Simulation summary

compound & space group & method & remark & PtS–PdS mixing energy (P42/mmc endmembers as reference) [meV/atom] \\
\hline
PdPtS$_2$ & I4$_1$22 & WC & doubtful: it includes the strain energy of another functional's geometry & -0.740 \\